DFT results

F/SiO2(0001) (α-quartz, F coverage 9.7 nm⁻²), etch step (*O)SiF3 + HF(g) + NH3(g) → *OH + NH3(g) + SiF4(g) (HF breaking the last Si-O back bond, with NH3 as the proton's relay; once the site has reacted with 1 HF), lateral cell size: 1.44 nm² by transition-state theory on HSE06-D3(BJ)//r2SCAN+rVV10 with a ωB97M-V cluster correction (remark: r2SCAN+rVV10 missed its lab check on barriers; a barrierless path may exist; the products lie above the transition state) => log10 of the rate constant of crossing the barrier in s⁻¹ (from an intermediate, 25 °C) 1.1, log10 of the rate constant of crossing the barrier in s⁻¹ (from an intermediate, 250 °C) 6.0, log10 of the rate constant of crossing the barrier in s⁻¹ (from an intermediate, 600 °C) 8.6
bare Si(100), with buckled dimers (p(2×2)), reaction AlCl3 → AlCl2* + Cl* (dissociative adsorption), 1.18 nm² cell by transition-state theory on rev-vdW-DF2//r2SCAN+rVV10 (remark: r2SCAN+rVV10 missed its lab check on barriers; a lower path may exist; the saddle may be that of another motion) => log10 of the rate constant of crossing the barrier in s⁻¹ (from the adsorbed state, 100 °C) 7.1, log10 of the rate constant of crossing the barrier in s⁻¹ (from the adsorbed state, 200 °C) 8.3, log10 of the rate constant of crossing the barrier in s⁻¹ (from the adsorbed state, 300 °C) 9.1, log10 of the rate constant of crossing the barrier in s⁻¹ (from the adsorbed state, 400 °C) 9.6
otherwise H-covered Ge(110), reaction GeCl3* + H* → GeCl2* + HCl(g) (elimination from an adsorbed fragment; the group's Cl leaves with the other site's H) at two bonded surface atoms (Ge-GeCl3 and Ge-H), 1.36 nm² cell by transition-state theory on rev-vdW-DF2//r2SCAN+rVV10 (remark: not checked against measurements; the products lie above the transition state) => log10 of the rate constant of crossing the barrier in s⁻¹ (300 °C) 0.9, log10 of the rate constant of crossing the barrier in s⁻¹ (400 °C) 2.8, log10 of the rate constant of crossing the barrier in s⁻¹ (500 °C) 4.2